Simulation summary

When orthorhombic Cl4K2Ra (space group Cmcm) is calculated with r²SCAN+rVV10, the per-atom electron population of the occupied K(3p) states is 6.0, the occupied K 3p band center relative to the valence band maximum is -10.84 eV, the per-atom electron population of the occupied Cl(3p) states is 5.8 and the occupied Cl 3p band center relative to the valence band maximum is -0.73 eV.
We ran r²SCAN on Cu4In3AlSe8 (space group P1) and found that its per-atom electron population of the occupied Se(4p) states is 4.7 and its occupied Se 4p band center relative to the valence band maximum is -3.73 eV.
We ran r²SCAN+rVV10 on defect stannite CdIn2Te4 and found that its per-atom electron population of the occupied Cd(4d) states is 10, its occupied Cd 4d band center relative to the valence band maximum is -8.37 eV, its per-atom electron population of the occupied In(5s) states is 1.1, its occupied In 5s band center relative to the valence band maximum is -5.94 eV, its per-atom electron population of the occupied In(5p) states is 1.7 and its per-atom electron population of the occupied Te(5s) states is 1.8.
We ran r²SCAN on monoclinic Ag2Ga6Mg (space group P21/c) and found that its per-atom electron population of the occupied Ag(4d) states is 9.7, its occupied Ag 4d band center relative to the Fermi level is -5.62 eV, its per-atom electron population of the occupied Ga(4s) states is 1.3, its occupied Ga 4s band center relative to the Fermi level is -5.87 eV, its per-atom electron population of the occupied Ga(4p) states is 2.1 and its occupied Ga 4p band center relative to the Fermi level is -3.75 eV.
We ran r²SCAN on monoclinic Ba6Cl4O12Te4 (space group C2/m) and found that its per-atom electron population of the occupied Ba(5p) states is 5.9, its occupied Ba 5p band center relative to the valence band maximum is -10.60 eV, its per-atom electron population of the occupied Te(5s) states is 1.3, its occupied Te 5s band center relative to the valence band maximum is -8.09 eV, its per-atom electron population of the occupied Te(5p) states is 2.0 and its occupied Te 5p band center relative to the valence band maximum is -3.85 eV.
We ran r²SCAN+rVV10 on triclinic C26H20N6O12 (space group P-1) and found that its per-atom electron population of the occupied N(2p) states is 2.4 and its occupied N 2p band center relative to the valence band maximum is -7.24 eV.
We ran r²SCAN+rVV10 on K2NaTlP2 (space group Ibam) and found that its per-atom electron population of the occupied K(3p) states is 6.0, its occupied K 3p band center relative to the valence band maximum is -14.54 eV, its per-atom electron population of the occupied Tl(6s) states is 1.2, its occupied Tl 6s band center relative to the valence band maximum is -6.41 eV, its per-atom electron population of the occupied Tl(6p) states is 1.8 and its per-atom electron population of the occupied P(3p) states is 4.3.
When La2PdGe (space group P21/m) is calculated with r²SCAN, the per-atom electron population of the occupied La(5d) states is 2.0, the occupied La 5d band center relative to the Fermi level is -2.00 eV, the per-atom electron population of the occupied La(4f) states is 0.2, the occupied La 4f band center relative to the Fermi level is -1.58 eV, the per-atom electron population of the occupied Pd(4d) states is 9.2 and the occupied Pd 4d band center relative to the Fermi level is -3.29 eV.
When orthorhombic Al5LiY6 (space group Cmmm) is calculated with r²SCAN, the per-atom electron population of the occupied Y(4d) states is 2.2, the occupied Y 4d band center relative to the Fermi level is -1.74 eV, the per-atom electron population of the occupied Al(3p) states is 2.3 and the occupied Al 3p band center relative to the Fermi level is -1.88 eV.
When triclinic C3H11ClNOP (space group P-1) is calculated with r²SCAN+rVV10, the per-atom electron population of the occupied O(2p) states is 5.0, the occupied O 2p band center relative to the valence band maximum is -2.00 eV, the per-atom electron population of the occupied N(2p) states is 4.0, the occupied N 2p band center relative to the valence band maximum is -6.79 eV, the per-atom electron population of the occupied Cl(3p) states is 5.7 and the occupied Cl 3p band center relative to the valence band maximum is -0.20 eV.
When hexagonal MgO (space group P63mc) is calculated with r²SCAN, the per-atom electron population of the occupied O(2p) states is 5.5 and the occupied O 2p band center relative to the valence band maximum is -1.11 eV.
When tetragonal AuIn3Sr4 (space group P4/mmm) is calculated with r²SCAN, the per-atom electron population of the occupied Au(5d) states is 9.9, the occupied Au 5d band center relative to the Fermi level is -4.33 eV, the per-atom electron population of the occupied In(5s) states is 1.6, the occupied In 5s band center relative to the Fermi level is -5.14 eV, the per-atom electron population of the occupied In(5p) states is 2.7 and the occupied In 5p band center relative to the Fermi level is -1.18 eV.
When triclinic Bi6MoO18Ti3 (space group P1) is calculated with r²SCAN, the per-atom electron population of the occupied Bi(6s) states is 1.8, the occupied Bi 6s band center relative to the valence band maximum is -8.00 eV, the per-atom electron population of the occupied Bi(6p) states is 1.3, the occupied Bi 6p band center relative to the valence band maximum is -3.51 eV, the per-atom electron population of the occupied Ti(3d) states is 2.0 and the occupied Ti 3d band center relative to the valence band maximum is -3.05 eV.
We ran r²SCAN on tetragonal FGeLaMg (space group P4/nmm) and found that its per-atom electron population of the occupied La(5d) states is 1.6, its occupied La 5d band center relative to the valence band maximum is -3.70 eV, its per-atom electron population of the occupied La(4f) states is 0.2, its occupied La 4f band center relative to the valence band maximum is -2.60 eV, its per-atom electron population of the occupied Ge(4s) states is 1.5 and its occupied Ge 4s band center relative to the valence band maximum is -8.28 eV.
When C9H10N2O (space group P-1) is calculated with r²SCAN+rVV10, the per-atom electron population of the occupied C(2p) states is 2.7, the occupied C 2p band center relative to the valence band maximum is -5.45 eV, the per-atom electron population of the occupied H(1s) states is 0.6, the occupied H 1s band center relative to the valence band maximum is -6.05 eV, the per-atom electron population of the occupied O(2p) states is 4.7 and the occupied O 2p band center relative to the valence band maximum is -3.74 eV.
We ran r²SCAN on TiMnGe (space group P-62m) and found that its per-atom electron population of the occupied Ge(4p) states is 3.4 and its occupied Ge 4p band center relative to the Fermi level is -3.38 eV.
We ran r²SCAN on SmBCO (Ba2Cu3O7Sm) and found that its per-atom electron population of the occupied O(2p) states is 5.1 and its occupied O 2p band center relative to the Fermi level is -2.62 eV.
When LaTcSiN (space group P4/nmm) is calculated with r²SCAN, the per-atom electron population of the occupied Si(3p) states is 2.4, the occupied Si 3p band center relative to the Fermi level is -3.75 eV, the per-atom electron population of the occupied N(2p) states is 4.1 and the occupied N 2p band center relative to the Fermi level is -3.73 eV.
When orthorhombic As2IrMg2Ni (space group Ibam) is calculated with r²SCAN, the per-atom electron population of the occupied Ni(3d) states is 8.9, the occupied Ni 3d band center relative to the Fermi level is -2.19 eV, the per-atom electron population of the occupied Ir(5d) states is 8.2, the occupied Ir 5d band center relative to the Fermi level is -3.33 eV, the per-atom electron population of the occupied As(4s) states is 1.7 and the occupied As 4s band center relative to the Fermi level is -12.20 eV.
We ran r²SCAN on monoclinic CK2N2 (space group C2/m) and found that its per-atom electron population of the occupied K(3p) states is 6.0, its occupied K 3p band center relative to the valence band maximum is -13.15 eV, its per-atom electron population of the occupied C(2p) states is 2.0, its occupied C 2p band center relative to the valence band maximum is -4.30 eV, its per-atom electron population of the occupied N(2p) states is 4.1 and its occupied N 2p band center relative to the valence band maximum is -2.39 eV.
We ran r²SCAN+U on Sr2MnTeO6 (space group I4/m) and found that its per-atom electron population of the occupied Mn(3d) states is 5.2, its occupied Mn 3d band center relative to the valence band maximum is -2.62 eV, its per-atom electron population of the occupied Te(5s) states is 0.7, its occupied Te 5s band center relative to the valence band maximum is -10.67 eV, its per-atom electron population of the occupied Te(5p) states is 1.2 and its occupied Te 5p band center relative to the valence band maximum is -6.82 eV.
We ran r²SCAN+rVV10 on C5H5O2N3 (space group P21/m) and found that its per-atom electron population of the occupied C(2p) states is 2.4, its occupied C 2p band center relative to the valence band maximum is -5.23 eV, its per-atom electron population of the occupied H(1s) states is 0.7, its occupied H 1s band center relative to the valence band maximum is -5.70 eV, its per-atom electron population of the occupied O(2p) states is 4.6 and its occupied O 2p band center relative to the valence band maximum is -3.38 eV.
We ran r²SCAN on tetragonal Eu2LiPd4Si3 (space group P-4m2) and found that its per-atom electron population of the occupied Eu(5d) states is 1.7, its occupied Eu 5d band center relative to the Fermi level is -3.05 eV, its per-atom electron population of the occupied Eu(4f) states is 6.8, its occupied Eu 4f band center relative to the Fermi level is -0.34 eV, its per-atom electron population of the occupied Pd(4d) states is 9.3 and its occupied Pd 4d band center relative to the Fermi level is -3.73 eV.
When ZrGaAl6 (space group Cmmm) is calculated with r²SCAN, the per-atom electron population of the occupied Zr(4d) states is 3.6, the occupied Zr 4d band center relative to the Fermi level is -2.23 eV, the per-atom electron population of the occupied Ga(4s) states is 1.1, the occupied Ga 4s band center relative to the Fermi level is -6.30 eV, the per-atom electron population of the occupied Ga(4p) states is 2.1 and the occupied Ga 4p band center relative to the Fermi level is -4.02 eV.